GaSb4P2As3 (#119) / r2SCAN / lowest optical phonon frequency at Γ (imaginary shown as negative): -37.83 cm-1
BeZn3S4 (#160), [1-100] axis strained by +2.4%, remaining dimensions unchanged / r2SCAN / lowest optical phonon frequency at Γ (imaginary shown as negative): 61.29 cm-1 / ε_∞ (isotropic average): 5.286 / directionally averaged long-wavelength refractive index: 2.299
Sc2PBi (P63/mmc), at 2 GPa / MACE-MPA-0 (machine-learned potential) / lowest optical phonon frequency at Γ (imaginary shown as negative): 57.13 cm-1
ordered RbCl0.25Br0.75 (#221) / PET-MAD-S 1.6+D3(BJ) (machine-learned potential) / lowest optical phonon frequency at Γ (imaginary shown as negative): 33.36 cm-1
Nb2HfC3 (#71) / PET-MAD-S 1.6 (machine-learned potential) / lowest optical phonon frequency at Γ (imaginary shown as negative): 142.7 cm-1
Rh5Cd (#123), [110] axis strained by +2.4%, remaining dimensions unchanged / PBEsol / lowest optical phonon frequency at Γ (imaginary shown as negative): 77.98 cm-1
BaSr2Mg2O5 (#12) / rigid-ion Morse (force field) / lowest optical phonon frequency at Γ (imaginary shown as negative): -178.2 cm-1
BaFCl (#129), with the lattice vectors of EuFCl / PET-OMat-S (machine-learned potential) / lowest optical phonon frequency at Γ (imaginary shown as negative): 83.66 cm-1